Simulation summary

Compound; Symmetry; Case; Functional; Electronic density of states near the Fermi level (within about 0.4 eV) [states/eV per atom]
MoN; P3m1, trigonal; -; LDA; 0.560
HfNb₅C₃N₃; P3m1, trigonal; Zr at the Hf position, 1 out of 4; r2SCAN; 0.311